Computed values

[r2SCAN+U] CaCr2O9P2 in Pnma: modulus of rigidity (G) = 61 GPa, Young modulus = 153 GPa
[r2SCAN+rVV10] BiOS in Cmce: modulus of rigidity (G) = 38 GPa, Young modulus = 101 GPa
[r²SCAN] Ba3O9Tm4 in R32: modulus of rigidity (G) = 58 GPa, Young modulus = 150 GPa
[r2SCAN+rVV10] GeNb2O6 in Cc: modulus of rigidity (G) = 63 GPa, Young modulus = 160 GPa
[r²SCAN] Al2O7Zn4 in P63/mmc: modulus of rigidity (G) = 54 GPa, Young modulus = 147 GPa
[r2SCAN+rVV10] AsNaSr in P-62m: modulus of rigidity (G) = 30 GPa, Young modulus = 72 GPa
[r²SCAN] CdInPS in R3m: modulus of rigidity (G) = 26 GPa, Young modulus = 68 GPa
[r²SCAN] Ni5SbZn2 in I4/mmm: modulus of rigidity (G) = 70 GPa, Young modulus = 186 GPa